Calculations on the reaction Si-O + HCl → Si-Cl + H-O of one molecule with one Si-O bond in vitreous HfSiO$_4$ (at one 1.65 Å bond picked as typical, with the attacked Si bonded to 4 O, and the leaving O to 1 Si and 2 Hf at angles of 125° and 137° to the bond) with PBE0-D3(BJ) on r²SCAN+rVV10 geometries (remark: a learned potential made the glass) yield a computed Γ-point band gap of the cell before the molecule is introduced of 6.57 eV, a computed Γ-point electronic gap of the cell in the initial state (molecule in place, not yet reacted) of 5.67 eV and a computed product-state energy gap of the cell at the Gamma point of 6.67 eV.

Calculations on the reaction Si-C + HCl → Si-Cl + H-C of one molecule with one Si-C bond in hydrogen-free silicon oxycarbide glass with 9 atomic percent carbon (simulated as Si$_{42}$C$_{10}$O$_{64}$) (at one 1.88 Å bond picked for a low product, with the attacked Si bonded to 3 O and 1 C, and the leaving C to 4 Si at angles of 108°, 110° and 128° to the bond) with r²SCAN+rVV10 (remark: the glass is a bond-switching model) yield a computed Γ-point band gap of the cell before the molecule is introduced of 5.29 eV, a computed Γ-point electronic gap of the cell in the initial state (molecule in place, not yet reacted) of 5.30 eV and a computed product-state energy gap of the cell at the Gamma point of 5.22 eV.

Calculations on the reaction Si-O + H2 → Si-H + H-O of one molecule with one Si-O bond in normal-density amorphous SiO$_2$ generated by bond switching (at one 1.64 Å bond picked for a low product, with the attacked Si bonded to 4 O, and the leaving O to 2 Si at an angle of 143° to the bond) with PBE0-D3(BJ) on r²SCAN+rVV10 geometries (remark: the glass is a bond-switching model) yield a computed Γ-point band gap of the cell before the molecule is introduced of 8.31 eV, a computed Γ-point electronic gap of the cell in the initial state (molecule in place, not yet reacted) of 8.36 eV, a computed E$_{LUMO}$ − E$_{HOMO}$ at Γ for the TS cell of 7.68 eV and a computed product-state energy gap of the cell at the Gamma point of 8.34 eV.

With r²SCAN+rVV10, we obtain for the reaction Ti-O + HCl → Ti-Cl + H-O of one molecule with one Ti-O bond in vitreous SrTiO$_3$ (at one 2.12 Å bond picked as typical, with the attacked Ti bonded to 5 O, and the leaving O to 2 Ti and 2 Sr at angles of 97°, 100° and 134° to the bond) (remark: a learned potential made the glass; the molecule falls apart with no barrier) a computed product-state energy gap of the cell at the Gamma point of 3.43 eV.

Calculations on the reaction C-C + HBr → C-Br + H-C of one molecule with one C-C bond in amorphous C$_{96}$H$_{54}$ (a-C:H, [H] = 36 at.%) (at one 1.58 Å bond picked for a low transition state, with the attacked C bonded to 1 H and 2 C, and the leaving C to 4 C at angles of 91°, 113° and 133° to the bond) with PBE0-D3(BJ) on r²SCAN+rVV10 geometries (remark: the glass is a bond-switching model; the highest of 2 saddles) yield a computed E$_{LUMO}$ − E$_{HOMO}$ at Γ for the TS cell of 3.25 eV.

Calculations on the reaction Se-Se + HBr → Se-Br + H-Se of one molecule with one Se-Se bond in vitreous GeSe$_2$ (at one 2.34 Å bond picked for a low transition state and for a low product, with the attacked Se bonded to 1 Se and 1 Ge, and the leaving Se to 1 Se and 1 Ge at an angle of 101° to the bond) with PBE0-D3(BJ) on r²SCAN+rVV10 geometries (remark: a learned potential made the glass) yield a computed Γ-point band gap of the cell before the molecule is introduced of 2.58 eV, a computed Γ-point electronic gap of the cell in the initial state (molecule in place, not yet reacted) of 2.57 eV and a computed product-state energy gap of the cell at the Gamma point of 2.59 eV.

Calculations on the reaction Si-O + NH3 → Si-NH2 + H-O of one molecule with one Si-O bond in vitreous Y$_2$Si$_2$O$_7$ (at one 1.64 Å bond picked as typical, with the attacked Si bonded to 4 O, and the leaving O to 1 Si and 2 Y at angles of 121° and 128° to the bond) with PBE0-D3(BJ) on r²SCAN+rVV10 geometries (remark: a learned potential made the glass) yield a computed Γ-point band gap of the cell before the molecule is introduced of 6.71 eV, a computed Γ-point electronic gap of the cell in the initial state (molecule in place, not yet reacted) of 6.61 eV and a computed product-state energy gap of the cell at the Gamma point of 6.57 eV.

Calculations on the reaction Se-Se + HF → Se-F + H-Se of one molecule with one Se-Se bond in amorphous As2Se3 (at one 2.33 Å bond picked as typical, with the attacked Se bonded to 1 Se and 1 As, and the leaving Se to 1 Se and 1 As at an angle of 103° to the bond) with PBE0-D3(BJ) on r²SCAN+rVV10 geometries (remark: a learned potential made the glass; the highest of 2 saddles) yield a computed E$_{LUMO}$ − E$_{HOMO}$ at Γ for the TS cell of 2.20 eV.

With r²SCAN+rVV10, we obtain for the reaction Si-N + HBr → Si-Br + H-N of one molecule with one Si-N bond in silicon-rich amorphous SiN:H network in which H makes up 13% of the atoms (Si$_{52}$N$_{56}$H$_{16}$ cell) (at one 1.82 Å bond picked as typical, with the attacked Si bonded to 3 N and 1 Si, and the leaving N to 3 Si at angles of 104° and 113° to the bond) (remark: the glass is a bond-switching model; the molecule falls apart with no barrier; the attacked bond doesn't fully break) a computed product-state energy gap of the cell at the Gamma point of 2.61 eV.

With PBE0-D3(BJ) on r²SCAN+rVV10 geometries, we obtain for the reaction B-O + HBr → B-Br + H-O of one molecule with one B-O bond in amorphous Si$_{28}$B$_6$P$_4$O$_{75}$ (BPSG, 3 B : 2 P : 14 Si) (at one 1.38 Å bond picked as typical, with the attacked B bonded to 3 O, and the leaving O to 1 B and 1 P at an angle of 142° to the bond) (remark: the glass is a bond-switching model) a computed Γ-point band gap of the cell before the molecule is introduced of 7.81 eV, a computed Γ-point electronic gap of the cell in the initial state (molecule in place, not yet reacted) of 7.23 eV and a computed product-state energy gap of the cell at the Gamma point of 7.17 eV.

Calculations on the reaction Si-O + HF → Si-F + H-O of one molecule with one Si-O bond in vitreous La$_2$Si$_2$O$_7$ (at one 1.61 Å bond picked as typical, with the attacked Si bonded to 4 O, and the leaving O to 1 Si and 3 La at angles of 94°, 96° and 145° to the bond) with PBE0-D3(BJ) on r²SCAN+rVV10 geometries (remark: a learned potential made the glass; the attacked bond doesn't fully break) yield a computed E$_{LUMO}$ − E$_{HOMO}$ at Γ for the TS cell of 7.04 eV and a computed product-state energy gap of the cell at the Gamma point of 7.04 eV.

With PBE0-D3(BJ) on r²SCAN+rVV10 geometries, we obtain for the reaction Si-O + NH3 → Si-NH2 + H-O of one molecule with one Si-O bond in Si$_{44}$O$_{66}$ model of amorphous SiOₓ with x = 1.5 (at one 1.64 Å bond picked for a low transition state, with the attacked Si bonded to 3 O and 1 Si, and the leaving O to 2 Si at an angle of 141° to the bond) (remark: the glass is a bond-switching model) a computed Γ-point band gap of the cell before the molecule is introduced of 4.58 eV, a computed Γ-point electronic gap of the cell in the initial state (molecule in place, not yet reacted) of 4.57 eV, a computed E$_{LUMO}$ − E$_{HOMO}$ at Γ for the TS cell of 4.58 eV and a computed product-state energy gap of the cell at the Gamma point of 4.58 eV.

Calculations on the reaction Si-N + HBr → Si-Br + H-N of one molecule with one Si-N bond in amorphous Hf2Si2O5N2 (at one 1.75 Å bond picked for a low transition state and as typical, with the attacked Si bonded to 2 O and 2 N, and the leaving N to 3 Si at angles of 110° and 120° to the bond) with r²SCAN+rVV10 (remark: a learned potential made the glass; the attacked bond doesn't fully break) yield a computed product-state energy gap of the cell at the Gamma point of 3.20 eV.

With PBE0-D3(BJ) on r²SCAN+rVV10 geometries, we obtain for the reaction Ga-O + CH3OH → Ga-OCH3 + H-O of one molecule with one Ga-O bond in amorphous InGaZnO4 (at one 1.84 Å bond picked for a low transition state, with the attacked Ga bonded to 4 O, and the leaving O to 3 Ga at angles of 114° and 152° to the bond) (remark: a learned potential made the glass) a computed Γ-point band gap of the cell before the molecule is introduced of 3.34 eV and a computed Γ-point electronic gap of the cell in the initial state (molecule in place, not yet reacted) of 3.47 eV.

Calculations on the reaction B-C + HBr → B-Br + H-C of one molecule with one B-C bond in a-SiBCN containing 8 at.% H (Si$_{28}$B$_{24}$N$_{54}$C$_8$H$_{10}$ cell) (at one 1.65 Å bond picked as typical, with the attacked B bonded to 2 N and 1 C, and the leaving C to 3 B and 1 Si at angles of 103°, 113° and 117° to the bond) with PBE0-D3(BJ) on r²SCAN+rVV10 geometries (remark: the glass is a bond-switching model; this glass's gap and easiest reactions may be those of defects; the molecule splits at another bond first) yield a computed product-state energy gap of the cell at the Gamma point of 4.11 eV.

With r²SCAN+rVV10, we obtain for the reaction Si-Si + HBr → Si-Br + H-Si of one molecule with one Si-Si bond in hydrogenated amorphous silicon (a-Si:H) containing 10% hydrogen (H$_{12}$Si$_{108}$ supercell) (at one 2.35 Å bond picked as typical, with the attacked Si bonded to 4 Si, and the leaving Si to 4 Si at angles of 98°, 100° and 102° to the bond) (remark: a learned potential made the glass) a computed Γ-point band gap of the cell before the molecule is introduced of 1.17 eV.